First-principles data

Compound; Symmetry; System; Theory; Density of states within about 0.2 eV of the Fermi level [states/eV per atom]
BaMgAg; Pnma, orthorhombic; (001)-oriented surface, 13.5 Å thick film; r2SCAN; 0.726